crystal; space group; system; method; remark; result
sinoite (disilicon dinitride oxide); -; silicon vacancy (VSi), charge -3, spin 1/2, about C1 symmetry; DD-PBE0 on HSE06 geometries; -; "total spin-up minus spin-down population of the N atoms 0.96 electrons; total spin-up minus spin-down population of the O atoms 0.01 electrons; total spin-up minus spin-down population of the Si atoms 0.03 electrons"
amorphous Si3N4 with 4.3 NH2 and 4.3 NH per nm²; -; "reaction N-H* + MoO2Cl2 → N-MoO2Cl* + HCl at a full inhibitor layer of methanesulfonic acid (bound by MeSO3H + NH2* → CH3SO3* + NH3; 3.4 per nm²), 1.16 nm² cell, gas at 10 Pa"; transition-state theory on rev-vdW-DF2//r2SCAN+rVV10; "not checked against measurements; its edge-sharing tetrahedra may be unusually reactive; one patch of a glass that a learned potential made; the slab has a lower form; with estimated vibrations"; "log10 of the net rate per site in s⁻¹ at 250 °C, ignoring competing reactions -11.6; log10 of the net rate per site in s⁻¹ at 400 °C, ignoring competing reactions -9.2; log10 of the net rate per site in s⁻¹ at 550 °C, ignoring competing reactions -7.6"
Cp(ads) → cyclo[CCHCHCHCH](ads) + H(ads) on the Ru(10-11) surface; -; -; harmonic transition-state theory on optB88-vdW//rev-vdW-DF2; the same calculation in rev-vdW-DF2 missed its lab check on barriers; "log10 of the forward rate constant in s⁻¹ at 200 °C 7.1; log10 of the forward rate constant in s⁻¹ at 300 °C 8.2; log10 of the forward rate constant in s⁻¹ at 400 °C 8.9; log10 of the site-normalized backward rate constant in s⁻¹ at unit coverages, 300 °C 7.8"
orthorhombic rhodium monosilicide; No. 62; interstitial nitrogen atom (N_i); RPBE; not checked against measurements; "relative formation energy of N (most stable site = 0) under extreme Rh-rich conditions, at which a native defect forms at no energy cost 0.51 eV; relative formation energy of N (most stable site = 0) under extreme Si-rich conditions, at which a native defect forms at no energy cost 1.39 eV; defect formation energy relative to the lowest-energy N site, with chemical potentials halfway between their extremes 0.00 eV"
SiMe3Cl adsorbed on a free sheet of graphene; -; coverage 0.77 per nm², intact; r2SCAN+rVV10; -; "net QTAIM charge of the adsorbate 0.00 e; work function change upon adsorption -0.22 eV"
rhombohedral Be17Ti2; No. 166; r2SCAN structure; PBEsol + Boltzmann transport with a constant mean free path; the same calculation in r2SCAN missed its lab check; "single-band carrier concentration at 295 K from the absolute value of the mean R_H 2.36 ×10²² cm⁻³; Hall mobility per nm of mean free path at 295 K 1.51 cm²/(V s)"
gaseous NbFCl⁺; -; triplet, cation of: chlorofluoroniobium; PBE0-D3(BJ)//ωB97X-D3(BJ); the singlet is spin-contaminated, so the true gap is probably about twice this; electronic energy difference (singlet minus triplet) 0.29 eV
amorphous InGaZnO_x (In/Ga/Zn molar ratio 10/1/1); -; "O atom (bonded to 4 In; 3.77 Å from the defect) at interstitial H (charge -1; as a hydroxyl; nearest metals In at 2.4 Å, In at 2.5 Å, In at 2.5 Å, In at 2.6 Å and In at 3.1 Å)"; LAK on r2SCAN geometries; "such values missed their lab check; a learned potential made the glass; it may ionize in a larger cell; metals trap two of the electrons, and in HSE06 such forms are almost never as stable as charge +1; includes a lasting rearrangement of the glass"; ¹⁷O quadrupole coupling C_Q (eQV_zz/h) 2.11 MHz
LiAl; Fd-3m; randomly placed Li atoms on Al sites, 6.2 per 100 lattice sites, or 12% of the Al sites; LDA on PBEsol geometries; -; density of states at the Fermi level 0.18 states/(eV atom)
a-InGaZnO4 at a low density of 5.24 g/cm³; -; O atom (bonded to 1 In, 1 Ga and 2 Zn at 1.85 to 2.11 Å), defect-free, quenched sample 1; LAK on r2SCAN geometries; "such values missed their lab check; a learned potential made the glass"; ¹⁷O quadrupole coupling C_Q (eQV_zz/h) 2.90 MHz
amorphous SiOCN with 11 at.% H (Si40O40N18C10H14 model); -; one Xe atom; transition-state theory on PBE0-D3(BJ) on r2SCAN+rVV10 geometries; "not checked against measurements; the glass is a bond-switching model; may hold only below about 10^4 Pa; uncertain by an order of magnitude or more; a real film may be far more permeable"; dilute-gas permeability at 25 °C (log10 of the value in mol/(m s Pa), median of 5 cells) -50.9
4H-carborundum; -; magnesium-on-carbon substitution (MgC), 4H polytype, quasi-cubic (k) C site, charge +4, Mg relaxed off the site, like an interstitial beside a vacancy, no free-carrier scattering, 1e20 defects/cm³, 300 K, relaxation-time approximation; PBEsol (partly with r2SCAN force constants) + T-matrix and Boltzmann transport; "the same calculation in r2SCAN missed its lab check on dopants that give free carriers; the defect's scattering is probably a little low; from a small supercell, whose images affect the defect strongly; rough, as an atom is too loosely held to be harmonic"; "frequency at which the cumulative κ_L reaches 50% of its total 3.4 THz; cutoff phonon mean free path for 50% accumulation of κ_lat 530 nm"
bare, unpassivated (110) In0.5Ga0.5As; -; "surface Ga atom (bonded to 3 As; 0.8 Å below the surface's top heavy atom; one of 3 alike)"; PBEsol ΔSCF on r2SCAN+rVV10 geometries; "its lab check passed, but had no case like this; the alloy is an ordered stand-in; its calibration, in a metal, may not carry over"; gallium 2p3/2 ionisation energy referred to the vacuum level and calibrated against one measured line 1121.81 eV
Al on Si's site with added H near the interface of nitrided SiO2 on the polar faces of 4H-SiC; -; 3.1 Å into the 4H-SiC from interface 1, the Si face, (0001), of 4H-SiC against nitrided SiO2; DFT (r2SCAN); "one site in one model; not checked against measurements"; "binding energy (positive if bound) relative to interstitial H 4.9 Å into the 4H-SiC (Fermi level at the VBM of 4H-SiC) 1.70 eV; binding energy (positive if bound) relative to interstitial H 4.9 Å into the 4H-SiC (Fermi level at mid-gap of 4H-SiC) 1.70 eV; binding energy (positive if bound) relative to interstitial H 4.9 Å into the 4H-SiC (Fermi level at the CBM of 4H-SiC) -0.74 eV"
bare TiN(100); -; "tetrakis(dimethylamido)molybdenum adsorbed on a full inhibitor layer of butanethiol (bound by BuSH → C4H9S* + ½ H2; 5.6 per nm²), 1.78 nm² cell"; r2SCAN+rVV10; the reference layer relaxed to a lower form; "closest H···H contact between the adsorbed molecule and the inhibitor layer 2.07 Å; precursor Mo height relative to the top of the undisturbed layer (highest heavy atom) 4.2 Å; Bader net charge of the adsorbate 0.23 e"
a free-standing (01-12) film of 8 cation layers cut from α (corundum, R-3c) Al2O3; -; indexed on a 4.8 × 4.8 × 13.0 Å cell, with 1 NH3 taken up on each face per 24 Å² cell; r2SCAN+rVV10; "not checked against measurements; sensitive to the arrangement of H; the k-mesh can miss a band edge"; ionisation potential averaged over the two faces 4.28 eV